DFT results

| Formula | System | Method | Remark | Zn incorporation energy (source: wurtzite ZnO, sink: monoclinic ZrO2) [eV per Zn] | Vacuum-level offset of the doped film minus that of the undoped film (dopant-side face relative to the opposite face) [eV] |
|---|---|---|---|---|---|
| a free-standing (001) film of 6 cation layers cut from monoclinic (P21/c) ZrO2 | 2×1 cell, bare, doped with 1 Zn for Zr and 1 O vacancy per 54 Å² cell, dopants in the outermost cation layer | r2SCAN+rVV10 | not checked against measurements | -0.131 | -0.57 |